Compound, Symmetry, Case, Functional, Remark, Result
Ru, "P63/mmc, No. 194", "Cu solute atom at the (0001) surface, unreconstructed vicinal (01-19) surface, close-packed A-type step (square microfacet), alternating A and B steps, average terrace width 10.5 Å, one Cu per 8.1 Å of step length, Cu adatom at an hcp hollow site on the terrace", DFT-PBEsol, converged only to about 0.04 eV, WF shift vs. the pristine surface -0.15 eV
appearance of Cl⁺ from gaseous CoCl(OH) under electron impact (co-products: Co(OH) + 2 e⁻), -, -, r2SCAN-D4//ωB97X-D3(BJ), not checked against measurements, thermochemical threshold E_th(0 K) 17.57 eV
hydroxylated monoclinic ZrO2 (-111) surface with a bridging OH density of 4.5 nm⁻², -, "reaction O-H* + Ru(dmbd)(CO)3 → O-Ru(CO)3(dmbd·H)* (Ru(dmbd)(CO)3 = tricarbonyl(2,3-dimethylbutadiene)ruthenium), cell footprint 1.33 nm²", r2SCAN+rVV10, -, Bader charge on the reacting O atom in the transition state -1.22 e; Bader charge on the reacting H atom in the transition state 0.38 e; Bader charge on the reacting Ru atom in the transition state 1.10 e; Bader charge on the reacting C atom in the transition state -0.35 e
WSi2, "I4/mmm, No. 139", "C11b-type, sheared along [100] on the (001) plane, remaining stresses relaxed to zero", DFT-r2SCAN, past the first instability in r2SCAN, strain energy at 24.5% shear strain 493.7 meV/atom; strain energy at 26.2% shear strain 554.4 meV/atom; strain energy at 28% shear strain 611.4 meV/atom
Mo, "Im-3m, No. 229", "free-standing (100) nanofilm (thickness 1.1 nm), 7 atomic planes, ordered array of 10.1 N adatoms per nm² on the upper surface, at 300 K, current flow in the [001] direction, resolved by projecting onto atom-centered spheres", DFT-r2SCAN, "magnetic here, unlike the bulk, perhaps spuriously; another spin state competes", "G_ads/G_total (ballistic, adsorbed N) 2.0 %; fraction of the ballistic conductance carried by layer 1 from the top 23.6 %; fraction of the ballistic conductance carried by layer 2 from the top 7.8 %; fraction of the ballistic conductance carried by layer 3 from the top 11.3 %; fraction of the ballistic conductance carried by layer 4 from the top 6.9 %; fraction of the ballistic conductance carried by layer 5 from the top 13.0 %"
clean copper (111) surface, -, "reaction Si2Cl6 → Si(SiCl3)Cl2* + Cl* at a full inhibitor layer of butanethiol (bound by BuSH → C4H9S* + ½ H2; 6.1 per nm²), less one molecule per cell,, A = 1.48 nm², P = 10 Pa", transition-state theory on rev-vdW-DF2//r2SCAN+rVV10, "not checked against measurements; a product has no bond to the surface, and might desorb; the product can fall back, so it assumes a further step that takes 1 s; with estimated vibrations", "log10 of the site-normalized net reaction rate in s⁻¹ at 250 °C, with competing channels neglected -17.6; log10 of the site-normalized net reaction rate in s⁻¹ at 400 °C, with competing channels neglected -16.4; log10 of the site-normalized net reaction rate in s⁻¹ at 550 °C, with competing channels neglected -15.7"
Al3Ru2, "I4/mmm, No. 139", "W at the Al position, aluminum site at Wyckoff position 4e", DFT-r2SCAN, not checked against measurements, "relative formation energy of W (most stable site = 0) under extreme Ru-rich conditions, at which a native defect forms at no energy cost 0.62 eV; relative formation energy of W (most stable site = 0) under extreme Al-rich conditions, at which a native defect forms at no energy cost 0.62 eV; formation energy relative to the most stable W site, at the midpoint of the chemical potential range 0.62 eV"
Ni2CaP2, "I4/mmm, No. 139", relaxed using the r2SCAN functional, DFT-HSE06, -, Sharvin conductance per unit area through the (001) plane 0.636 ×10¹⁵ S/m²; Sharvin conductance per unit area through the (100) plane 0.580 ×10¹⁵ S/m²; Sharvin conductance per unit area through the (110) plane 0.569 ×10¹⁵ S/m²; Sharvin conductance per unit area through the (101) plane 0.591 ×10¹⁵ S/m²; Sharvin conductance per unit area through the (111) plane 0.573 ×10¹⁵ S/m²
amorphous In-Ga-Zn oxide (In:Ga:Zn = 4:1:1), -, "In atom (neighbours O at 2.05, 2.12, 2.15, 2.15 and 2.19 Å; nearest metal In at 3.03 Å), defect-free, quenched sample 4", HSE06 ΔSCF on r2SCAN geometries, not checked against measurements; a learned potential made the glass, "In 3d chemical shift in binding energy, referenced to the average of all In sites in the defect-free film 0.05 eV"
gas-phase dissociation Y(EtCp)3⁺ → Y(EtCp)2⁺ (rearranged) + EtCp, -, -, ωB97M-V//ωB97X-D3(BJ), not checked against measurements, reaction energy for dissociation at 0 K 1.50 eV
the gas-phase ion-pair formation e⁻ + SnFCl → SnF⁺ + Cl⁻ + e⁻, -, -, CCSD(T)//ωB97X-D3(BJ), not checked against measurements, thermochemical threshold E_th(0 K) 7.73 eV
shorted thin-film capacitor of wurtzite-structured AlN(0001) with Hf-terminated HfN(111) as top and bottom electrodes, -, "single-domain film of 8 cation layers, sharp interfaces, rocksalt HfN electrodes strained to the film lattice", PBEsol on r2SCAN+rVV10 geometries, not checked against measurements, out-of-plane internal field E_int in the film (positive if parallel to the polarization) 8.8 MV/cm
tetragonal (P42/nmc) HfO2 with Ge on 25% of the cation sites, -, "stress-free, one quasi-random Hf24Ge8O64 cell", DFT-r2SCAN, "the same calculation in r2SCAN+rVV10 missed its lab check; the monoclinic phase is strongly distorted; the tetragonal cell is distorted, and is tetragonal only on average", energy relative to the m-phase 11.1 meV per formula unit
Au, -, "Ag–vacancy pair (V_Au–Ag_Au), lowest-energy structure on the migration pathway", DFT-r2SCAN, a rival form or path lies close; the same calculation in PBEsol missed its lab check, relaxation volume -8.2 Å3
the gas-phase dissociative ionization e⁻ + TaF(NH2) → TaF + NH2⁺ + 2 e⁻, -, -, CCSD(T)//ωB97X-D3(BJ), not checked against measurements; a ground state's spin is unsure; spin-contaminated, thermochemical threshold E_th(0 K) 15.55 eV
an isolated pair of neutral Na and Cd atoms, -, "lowest electronic state found, relative to the separate atoms", scalar-relativistic r2SCAN, not checked against measurements, interaction energy at a separation of 0.5 Å 1034.0 eV; interaction energy at a separation of 0.6 Å 586.5 eV; interaction energy at a separation of 0.7 Å 353.7 eV; interaction energy at a separation of 0.8 Å 224.5 eV; interaction energy at a separation of 0.9 Å 147.0 eV; interaction energy at a separation of 1 Å 95.93 eV
clean NiAl(110), -, "Cl atom (bonded to 2 Al and Ni of the surface) of reacted SOCl2 (split into OS (on Al and Ni) and 2 × Cl (on Al and Ni)), 1.08 nm⁻² coverage", r2SCAN on r2SCAN+rVV10 geometries, other products may be lower, "atoms-in-molecules (AIM) charge on Cl in the ground state -0.76 e; Q_Bader of Cl (final state, incl. core-hole charge) -0.14 e; core-hole-induced increase in the adsorbate's Bader electron count (overestimates CT) 0.45"
trigonal NbLiO3, -, Ce at the Li position, DFT-r2SCAN, this charge state isn't settled, Ce local moment for q = +2 (PAW sphere) 0.77 μ_B; Ce local moment for q = -2 (PAW sphere) 0.77 μ_B
"TiN(111), with a full layer of O in the places of the next N, and H on one O in three", -, "reaction O-H* + Hf(NO3)4 → O-Hf(NO3)3* + HNO3, 0.93 nm² cell", RPBE//r2SCAN+rVV10, r2SCAN+rVV10 missed its lab check on barriers; a lower path may exist, apparent barrier (transition state vs. separated reactants) 1.76 eV
amorphous 2:3:1 indium-gallium-zinc oxide, -, "O atom (bonded to 2 In and 2 Ga; 2.82 Å from the defect) at interstitial H (charge -1; as a hydroxyl; nearest metals Ga at 2.4 Å, In at 2.6 Å, Ga at 2.6 Å, In at 3.0 Å and Zn at 3.1 Å)", DFT-r2SCAN, "not checked against measurements; a learned potential made the glass; metals trap two of the electrons, and in HSE06 such forms are almost never as stable as charge +1; without the cell's charged background, about 0.2 eV higher per unit of positive charge; with the core hole its sign may differ", "initial-state oxygen 1s core-electron binding energy minus its mean value in the film without defects 0.04 eV; ΔE_B(O 1s, initial state) with respect to the same site in the defect-free cell -0.27 eV"
Sc + In system (two neutral atoms in free space), -, lowest-energy spin-unrestricted solution found, scalar-relativistic r2SCAN, -, net number of unpaired spins at a separation of 0.7 Å 4; net number of unpaired spins at a separation of 0.8 Å 4; net number of unpaired spins at a separation of 0.9 Å 4; net number of unpaired spins at a separation of 1 Å 4; net number of unpaired spins at a separation of 1.1 Å 4; net number of unpaired spins at a separation of 1.2 Å 4
In2O3 (amorphous), -, "In atom (with a share of the trapped electrons; neighbours O at 2.12, 2.17, 2.23 and 2.30 Å; nearest metal In at 3.02 Å; 2.59 Å from the defect) at interstitial H (charge -1; as a hydroxyl; nearest metals In at 2.6 Å, In at 2.7 Å, In at 2.7 Å, In at 2.8 Å and In at 2.9 Å)", DFT-r2SCAN, "such values missed their lab check, which had only other elements; a learned potential made the glass; it may ionize in a larger cell; metals trap two of the electrons, and in HSE06 such forms are almost never as stable as charge +1", indium-115 quadrupolar coupling C_Q -195 MHz; η_Q 0.63
Ir, "Fm-3m, No. 225", "F at a vacancy trap site, equilibrated vacancies, P_HF = P_H2 = 1 bar, provided no compound phase forms", DFT-r2SCAN, not checked against measurements, "log₁₀ c_eq (dissolved F atoms per host atom, T = 100 °C) -63.8; log₁₀ c_eq (dissolved F atoms per host atom, T = 400 °C) -36.8; log₁₀ c_eq (dissolved F atoms per host atom, T = 800 °C) -24.1"
gas-phase reaction ZnI2 → ZnI + I, -, -, r2SCAN-D4//PBE0-D3(BJ), -, 298 K enthalpy of reaction 303.1 kJ/mol